DFT results

crystal, symmetry, case, functional, surface formation energy [J/m^2]
CuZn2AlS4, I-42m, (101) surface plane, r²SCAN, 0.6
YRhO3, Pnma, (121) surface plane, r2SCAN+rVV10, 2.1
LiTaO3, Pnma, (021) surface, r²SCAN, 0.8
BaMg10Al2, Fmmm, (010) surface plane, r²SCAN, 0.8